Simulation summary

Task: estimate the PET-OMAD-S (machine-learned potential) result for MgCuBi (F-43m) (on the lattice of MgCuSn) (remark: without LO-TO splitting).
Answer: highest-frequency Γ mode without LO–TO splitting 231 cm⁻¹

Q: What does PBEsol give for Li2CaPbO4 (I-42m)?
A: The static k value is 12.2.

Q: What does MACE-MPA-0 (machine-learned potential) give for Ta2VNbC2 (P3m1)?
A: The elastic constant C44 is 82.87 GPa, the Poisson's ratio (Hill) is 0.314, the longitudinal acoustic velocity (polycrystalline average) is 6.072 km s⁻¹, the polycrystalline transverse sound velocity is 3.162 km s⁻¹ and the Debye temperature from elastic constants is 445.0 K.

Task: estimate the PET-OMat-S (machine-learned potential) result for TaRhW2 (P4/mmm).
Answer: E_form 0.03 eV atom⁻¹